| Formula | System | Functional | Remark | Result |
|---|---|---|---|---|
| water-induced Ge–Si bond scission in aqueous Ge(SiH3)(OH)2-SiH3 (a molecular model of SiGe) | +4 explicit H2O, pure H2O, associative | ωB97M-V/SMD//B3LYP-D4 | this method missed its lab check | electronic energy of the reactant complex relative to the separated reactants -48.8 kJ/mol; electronic energy of the first transition state relative to the separated reactants (Ge-O forms and 2 H transfers) 32.7 kJ/mol; electronic energy of the first intermediate relative to the separated reactants (adduct) 24.2 kJ/mol; electronic energy of the second transition state relative to the separated reactants (Ge-Si breaks) 95.9 kJ/mol; electronic energy of the second intermediate relative to the separated reactants (with the bond broken and a new group on the center) 93.5 kJ/mol; electronic energy of the third transition state relative to the separated reactants (H transfer) 112.7 kJ/mol |
| amorphous Ga-Zn oxide (Ga:Zn = 5:1) | O atom (bonded to 2 Ga and 1 Zn; 3.22 Å from the defect) at an O vacancy (charge 0; the missing O was bonded to 3 Ga; nearest metals Ga at 1.5 Å, Ga at 1.5 Å, Ga at 2.0 Å, Ga at 3.2 Å and Zn at 3.3 Å) | HSE06 on r2SCAN geometries | such values missed their lab check; a learned potential made the glass | quadrupole coupling C_Q of ¹⁷O -5.09 MHz |